DFT results

We ran rev-vdW-DF2 on an ordered monolayer of the thiol C7H8S (R-SH → RS* + ½ H2, R = benzyl) on bare Cu(111) (3.64 molecules per nm², 1 per cell) (remark: not checked against measurements) and found that its surface work function prior to functionalisation is 5.07 eV.